Calculated properties

copper aluminium ditelluride (CuAlTe2) in I-42d, no. 122, Ni_Cu; r2SCAN+rVV10, against HSE06's band edges; donor ionization energy 1.82 eV; acceptor transition level relative to the valence band maximum 1.26 eV; ionisation energy of the defect's deepest level with respect to the closer band edge 1.00 eV; acceptor-related emission peak energy 1.09 eV; classical energy barrier to non-radiative capture at the defect 1.67 eV
lutetium orthoaluminate perovskite, Si_Al; r2SCAN, against HSE06's band edges; donor ionization energy 1.14 eV; acceptor transition level relative to the valence band maximum 6.62 eV; ionisation energy of the defect's deepest level with respect to the closer band edge 1.14 eV
GaAl3O6 in Pna21, interstitial Cl; r2SCAN, against HSE06's band edges; donor ionization energy 2.87 eV; acceptor transition level relative to the valence band maximum 3.03 eV; ionisation energy of the defect's deepest level with respect to the closer band edge 2.87 eV
AlGaOs in Fdd2, no. 43, H_i; a hydrogen-like model (on r2SCAN's band mass) (remark: a hydrogen-like estimate); donor ionization energy 0.01 eV; ionisation energy of the defect's deepest level with respect to the closer band edge 0.01 eV
Cu2K4Te2S in Pbcn, no. 60, Ni_Cu; r2SCAN, against HSE06's band edges; donor ionization energy 2.15 eV; ionisation energy of the defect's deepest level with respect to the closer band edge 0.62 eV; acceptor transition level relative to the valence band maximum 2.30 eV; classical energy barrier to non-radiative capture at the defect 2.57 eV; acceptor-related emission peak energy 1.83 eV
HoOF in Pnma, interstitial Na; r2SCAN, against HSE06's band edges (remark: 4f levels left out); donor ionization energy 1.20 eV; ionisation energy of the defect's deepest level with respect to the closer band edge 1.20 eV
BiTlK2Se3 in P213, no. 198, H_i; r2SCAN+rVV10, against HSE06's band edges; donor ionization energy 0.78 eV; ionisation energy of the defect's deepest level with respect to the closer band edge 0.78 eV
Ca4Ba3H12BrCl in P-6, no. 174, Na_Ca; r2SCAN, against HSE06's band edges; donor ionization energy 2.07 eV; acceptor transition level relative to the valence band maximum 2.08 eV; ionisation energy of the defect's deepest level with respect to the closer band edge 2.07 eV
BeZnTe2 in R3m, no. 160, H_i; r2SCAN+rVV10, against HSE06's band edges; donor ionization energy 2.07 eV; acceptor transition level relative to the valence band maximum 0.52 eV; ionisation energy of the defect's deepest level with respect to the closer band edge 0.52 eV; formation energy of H_i⁺ at the VBM 1.54 eV
InGa3O6 in P-1, interstitial H; a hydrogen-like model (on r2SCAN's band mass) (remark: a hydrogen-like estimate); donor ionization energy 0.03 eV; ionisation energy of the defect's deepest level with respect to the closer band edge 0.03 eV
Ruddlesden-Popper distrontium titanate in I4/mmm, no. 139, Na_Sr; r2SCAN, against HSE06's band edges; donor ionization energy 2.70 eV; ionisation energy of the defect's deepest level with respect to the closer band edge 0.82 eV; acceptor transition level relative to the valence band maximum 0.82 eV
dimagnesium tricarbide (Mg2C3) in C2/m, no. 12, H_i; r2SCAN, against HSE06's band edges; donor ionization energy 0.77 eV; ionisation energy of the defect's deepest level with respect to the closer band edge 0.77 eV; formation energy of H_i⁺ at the VBM 0.54 eV
TiGe2O6 in Pbcn, no. 60, F_i; r2SCAN, against HSE06's band edges; donor ionization energy 2.41 eV; acceptor transition level relative to the valence band maximum 1.81 eV; ionisation energy of the defect's deepest level with respect to the closer band edge 1.81 eV
GaAlB2O6 in R-3, no. 148, Au_i; r2SCAN, against HSE06's band edges; donor ionization energy 2.24 eV; acceptor transition level relative to the valence band maximum 5.17 eV; ionisation energy of the defect's deepest level with respect to the closer band edge 2.24 eV
Hf2Co2SbAs in I-42d, Fe on Co's site; r2SCAN, against HSE06's band edges; donor ionization energy 1.08 eV; acceptor transition level relative to the valence band maximum 0.54 eV; ionisation energy of the defect's deepest level with respect to the closer band edge 0.54 eV; acceptor-related emission peak energy 0.92 eV; classical energy barrier to non-radiative capture at the defect 1.62 eV
Ba3Ge4Te in Pnma, no. 62, Vac_Te; r2SCAN+rVV10, against HSE06's band edges; donor ionization energy 0.42 eV; ionisation energy of the defect's deepest level with respect to the closer band edge 0.42 eV